DFT results

ωB97X-D3(BJ) predicts that gaseous BMe2(dmae) (name: (2-dimethylaminoethoxy)dimethylborane) has a maximum C-B-N angle of 111 °, a smallest C–B–O bond angle of 113 °, a maximum C-B-O angle of 115 ° and a ∠N–B–O of 96 °.